Computed values

According to DFT-r2SCAN, Ga₃Sc₂ in Cmcm has a resistivity times mean free path along worst axis of 33.8 ×10⁻¹⁶ Ω m² and a spin polarisation of current of 18 %.

At the DFT-r2SCAN level, Pd₂SrGe in Pmmn shows a resistivity times mean free path along worst axis of 120 ×10⁻¹⁶ Ω m².

According to DFT-r2SCAN, MgIn5Sn2 in Pbam has a resistivity times mean free path along worst axis of 11.2 ×10⁻¹⁶ Ω m².

At the DFT-r2SCAN level, Zn₅IrLa₂ in Cmcm shows a resistivity times mean free path along worst axis of 31.9 ×10⁻¹⁶ Ω m².

At the DFT-r2SCAN level, Sn₂GaZn in P4/mmm shows a resistivity times mean free path along worst axis of 7.56 ×10⁻¹⁶ Ω m².

According to DFT-r2SCAN, Sn₅NiY₃ in P6̄2m has a resistivity times mean free path along worst axis of 25.1 ×10⁻¹⁶ Ω m².

According to DFT-r2SCAN, Hf₅ScN₆ in C2/m has a resistivity times mean free path along worst axis of 10.0 ×10⁻¹⁶ Ω m².

At the DFT-r2SCAN level, Al₈Pd₄Ba in I4/mmm shows a resistivity times mean free path along worst axis of 25.2 ×10⁻¹⁶ Ω m².

According to DFT-r2SCAN, Al₃Ga₄AuSr₂ in P4̄m2 has a resistivity times mean free path along worst axis of 29.6 ×10⁻¹⁶ Ω m².

At the DFT-r2SCAN level, ZnMgY in Pnma shows a resistivity times mean free path along worst axis of 21.0 ×10⁻¹⁶ Ω m².

According to DFT-r2SCAN, MoZr in Imma has a resistivity times mean free path along worst axis of 13.3 ×10⁻¹⁶ Ω m².

At the DFT-r2SCAN level, FeMnScSi₂ in I4̄m2 shows a resistivity times mean free path along worst axis of 21.4 ×10⁻¹⁶ Ω m² and a spin polarisation of current of 56 %.

At the r²SCAN+rVV10 level, MnTeSe₄ in C2/m shows a resistivity times mean free path along worst axis of 82.8 ×10⁻¹⁶ Ω m² and a spin polarisation of current of 83 %.

According to DFT-r2SCAN, GaIrRhHf in I4̄m2 has a resistivity times mean free path along worst axis of 98.4 ×10⁻¹⁶ Ω m².

At the DFT-r2SCAN level, RuSmGe in Pnma shows a resistivity times mean free path along worst axis of 36.3 ×10⁻¹⁶ Ω m².

At the DFT-r2SCAN level, Pt₆CoNb in C2/m shows a resistivity times mean free path along worst axis of 17.3 ×10⁻¹⁶ Ω m² and a spin polarisation of current of 8 %.